Calculated properties

At the optPBE-vdW level, Cu_Ni in cubic UNi₄Zn (space group F-43m) (1/16 substitution) shows a substitution energy of 0.56 eV.
According to LDA, Se_S (site 1 of 2) in rhombohedral GaAlS₃ (space group R32) (1/24 substitution) (remark: doubtful: it includes the strain energy of another functional's geometry) has a substitution energy of 0.70 eV.
At the PBEsol+D3(BJ) level, Bi_S in tetragonal SrLa₂S₂F₄ (space group I4/mmm) (1/8 substitution) (remark: doubtful: it includes the strain energy of another functional's geometry) shows a substitution energy of 5.31 eV.
At the HSE06 level, I_Se in triclinic ordered MoS₀.₅Se₀.₅Te (space group P1) (1/6 substitution) (remark: doubtful: it includes the strain energy of another functional's geometry) shows a substitution energy of 2.06 eV.
At the r2SCAN level, Cd_Hf (14-fold site) in orthorhombic Hf₃AlN (space group Cmcm) (1/18 substitution) shows a substitution energy of 2.70 eV.
According to PET-OMAD-S (machine-learned potential), Bi_P in orthorhombic ZnSiPAs (space group I2₁2₁2₁) (1/8 substitution) has a substitution energy of 1.64 eV.
According to SevenNet-l3i5 (machine-learned potential), Cd_Tl (site 2 of 2) in rhombohedral YTl₂InBr₆ (space group R3) (1/6 substitution) has a substitution energy of 1.28 eV.
According to HSE06, Zn_Al in trigonal Zr₃Ta₂AlC₂ (space group P3m1) (1/4 substitution) has a substitution energy of 0.81 eV.
At the PET-OMat-S (machine-learned potential) level, Si_In (site 2 of 2) in monoclinic In₂GaAl₃P₆ (space group Pm) (1/4 substitution) shows a substitution energy of 0.53 eV.
According to vdW-DF2, S substituting for Se in Ba4BiSe2 (space group I41/amd) (1 in 8) (remark: doubtful: it includes the strain energy of another functional's geometry) has a substitution energy of -0.34 eV.
According to HSE06, Nb_Ti in orthorhombic TiSi₃C₄ (space group Amm2) (1/6 substitution) (remark: doubtful: a missing or small moment may come from starting with too little spin, or none) has a substitution energy of 1.99 eV.
According to SevenNet-l3i5 (machine-learned potential), Pt_Au (next to 2 Au and 10 Ni) in orthorhombic Ni₁₃Au₃ (space group Amm2) (1/6 substitution) has a substitution energy of -0.55 eV.
At the MS-B86bl level, Tl_Al (12-fold site) in monoclinic Au₇Al₅ (space group C2/m) (1/15 substitution) (remark: doubtful: it includes the strain energy of another functional's geometry) shows a substitution energy of 1.86 eV.
According to r2SCAN, Ir substituting for Co in Heusler NbCo2Al (space group Fm-3m) (1 in 16) has a substitution energy of -0.69 eV.
At the HSE06 level, Sc_Y in tetragonal YZnIn₂ (space group P4/mmm) (1/8 substitution) shows a substitution energy of 0.41 eV.
At the r2SCAN level, Ir_Ti in hexagonal Ti₃Se₄ (space group P6₃/m) (1/12 substitution) shows a substitution energy of 3.49 eV.